First-principles data

ordered Hf$_{0.5}$Ti$_{0.5}$Ir$_{2}$Ga in Cmmm, No. 65
functional: r2SCAN+SOC
density of electronic states g(E) within roughly 0.4 eV on either side of the Fermi level: 0.260 states/eV per atom
energy relative to the composition-weighted average of TiIr$_{2}$Ga and HfIr$_{2}$Ga in their I4/mmm forms: 8.536 meV per atom

lithium tetracyanoborate in P-43m, No. 215, Ge atom occupying a B lattice site, 1 in 4
functional: DFT-HSE06
remark: doubtful: the run may have ended in a false, metastable or unconverged electronic or spin state
calculated widest band gap in the vicinity of the Fermi level: 6.750 eV
calculated occupied-unoccupied gap: 0.272 eV

D022 VPt3 in I4/mmm, Pd substituting for Pt (site 1 of 2), 1 in 24
functional: BEEF-vdW
density of electronic states g(E) within roughly 0.4 eV on either side of the Fermi level: 0.935 states/eV per atom
spin polarization near the Fermi level: 24.60 %
net spin magnetization integrated over the cell: 4.858 μB
max. atomic spin moment m$_{s}$: 0.733 μB

Ti6CuTe2, (10-10) film, about 12 Å thick (on the ordered crystal's own axes), with Hf for the outermost Ti
functional: mBEEF
remark: doubtful
WF: 3.70 eV

Ta$_{3}$Nb$_{2}$Au in Cmmm, No. 65
functional: MS-PBEl
calculated band gap: 0.00 eV

AuAsTe$_{4}$ in C2/m, No. 12, neutral Au self-interstitial, 36-atom cell, from the pure elements
functional: MACE-MPA-0 (machine-learned potential)
formation enthalpy: 1.01 eV

RhNi$_{3}$(111) slab in Pm-3m, No. 221, 4.1 Å film
functional: DFT-PBEsol
WF: 5.19 eV

KHgC2N2I in Cmcm, neutral I-on-Hg antisite, 28-atom cell
functional: DD-RSH-CAM
calculated occupied-unoccupied gap: 0.000 eV

KBiO2 in C2/c, Pb substituting for Bi, 1 in 8
functional: optB88-vdW
net spin magnetization integrated over the cell: 1 μB
max. atomic spin moment m$_{s}$: 0.189 μB

ZrTiAs, (100) film, about 8 Å thick, with Sc for the outermost Ti
functional: DFT-PBEsol
density of electronic states g(E) within roughly 0.2 eV on either side of the Fermi level: 1.006 states/eV per atom
spin polarization near the Fermi level: 6.28 %
max. atomic spin moment m$_{s}$: 0.171 μB

orthorhombic CaGe$_{2}$O$_{5}$, K atom occupying a Ca lattice site, 1 in 4
functional: DFT-HSE06
ΔE$_{sub}$: 6.38 eV

In3Ga2AsSb4 in Cm, (010) surface, 8.9 Å film
functional: PBEsol+D3(BJ)
calculated E$_{g}$^dir: 0.777 eV

ordered Si$_{0.5}$Ge$_{0.5}$ in P-6m2, No. 187, As atom occupying a Ge lattice site (site 1 of 3), 1 in 24
functional: DFT-PBEsol
ΔE$_{sub}$: 0.33 eV

ThIn$_{2}$PbTe$_{4}$ in P2/m, No. 10, Cd atom occupying an In lattice site (site 1 of 2), 1 in 8
functional: DFT-r2SCAN
unit cell dimension a: 7.949 Å
unit cell dimension b: 4.558 Å
c-axis lattice parameter: 8.316 Å
average nearest-neighbor distance at the 6-coordinate dopant site: 3.410 Å
lattice volume change on a per-atom basis: -1.333 %

Pb2ClF5 in I4mm
functional: DFT-HSE06
calculated band gap: 3.29 eV

CaY$_{4}$Rh$_{5}$(110) slab in P4/mmm, No. 123, 9.6 Å film
functional: PET-OMat-S (machine-learned potential)
γ$_{surf}$: 1.16 J m-2